According to DFT (r2SCAN), a substitutional iron impurity at the ruthenium site in TaRuP (space group Pnma) (site fraction 1/8) has an electronic density of states near the Fermi level (within about 0.4 eV) of 0.318 states/eV per atom.

At the DFT-PBEsol level, CoRh7Al8 (space group Fd-3m) (long dopant–dopant distance) shows an electronic density of states near the Fermi level (within about 0.4 eV) of 0.356 states/eV per atom and an E(pair) − E(isolated defects) of 0.025 eV.

According to HISS, Zr8Ga4B3C (space group R-3m) has an electronic density of states near the Fermi level (within about 0.4 eV) of 0.387 states/eV per atom.

According to DFT-PBEsol, a substitutional copper impurity at the gallium site in Cr2GaC MAX phase (space group P63/mmc) (site fraction 1/8) has an electronic density of states near the Fermi level (within about 0.4 eV) of 0.846 states/eV per atom.

According to r²SCAN+rVV10, the neutral vanadium vacancy in VAu (space group P4/nmm) (32-atom supercell) has an electronic density of states near the Fermi level (within about 0.4 eV) of 0.972 states/eV per atom.

According to hybrid DFT (HSE06), the neutral antimony vacancy in Sc10In3Sb3 (space group P-62m) (32-atom supercell) has an electronic density of states near the Fermi level (within about 0.4 eV) of 0.540 states/eV per atom.

According to TASK, a neutral N vacancy (site 2 of 2) in Ti5CN4 (space group I4/mmm) (50-atom cell) has an electronic density of states near the Fermi level (within about 0.4 eV) of 0.363 states/eV per atom.

At the DFT-PBEsol level, a neutral copper-on-gold antisite defect (next to 3 Au) in La2Au3Cu (space group Pmm2) (24-atom supercell) shows an electronic density of states near the Fermi level (within about 0.4 eV) of 0.694 states/eV per atom.